Task: estimate the r2SCAN + T-matrix and Boltzmann transport result for a magnesium atom occupying a zinc lattice site in zinc telluride (with 1 × 10²⁰ cm⁻³ of charge-neutral defects) (remark: this method missed its lab check; the change in the bonds probably reaches beyond the atoms calculated).
Answer: lattice thermal conductivity at 300 K with defect scattering from the mass difference only 17.1 W/(m·K) and phonon thermal conductivity at 300 K with defect-induced force-constant changes but no mass difference 16.5 W/(m·K)

Q: What does HSE06 (partly with r2SCAN force constants) + T-matrix and Boltzmann transport give for interstitial Pt in 4H-SiC (P63mc) (4H polytype, neutral, 1e20 defects/cm³) (remark: the same calculation in r2SCAN missed its lab check; from a small supercell, whose images affect the defect strongly)?
A: The lattice thermal conductivity perpendicular to the c axis at 300 K is 98.4 W/(m·K) and the lattice thermal conductivity along the c axis at 300 K is 99.1 W/(m·K).

Q: What does PBEsol (partly with r2SCAN force constants) + T-matrix and Boltzmann transport give for interstitial As in β-Ga2O3 (C2/m) (charge +5, no free-carrier scattering, 1e20 defects/cm³, averaged over directions) (remark: the same calculation in r2SCAN missed its lab check on dopants that give free carriers; the defect's scattering is probably a little low)?
A: The phonon thermal conductivity at 300 K with mean free paths limited to 20 nm by boundary scattering is 3.80 W/(m·K), the phonon thermal conductivity at 300 K with mean free paths limited to 100 nm by boundary scattering is 5.44 W/(m·K) and the phonon thermal conductivity at 300 K with mean free paths limited to 1000 nm by boundary scattering is 8.13 W/(m·K).

Q: What does r2SCAN + T-matrix and Boltzmann transport give for V on Zn's site in ZnInGaO4 (R3m) (ordered model, charge +1, 2 unpaired electrons, no free-carrier scattering, averaged over directions) (remark: this method missed its lab check on dopants that give free carriers; the defect's scattering is probably a little low; leaves out scattering by the defect's spin or reorientation; the real, disordered material conducts heat much less well)?
A: The κ_L at 300 K with 1 × 10¹⁷ defects/cm³ is 24.0 W/(m·K), the phonon heat conductivity for 1 × 10¹⁸ defects per cubic centimetre at 300 K is 24.0 W/(m·K), the phononic thermal conductivity at 300 K with 1 × 10¹⁹ defects per cubic centimetre is 23.8 W/(m·K), the κ_ph (T = 300 K, N_def = 1 × 10²⁰ cm⁻³) is 22.8 W/(m·K) and the κ_ph (T = 300 K, n_def = 1 × 10²¹ cm⁻³) is 17.9 W/(m·K).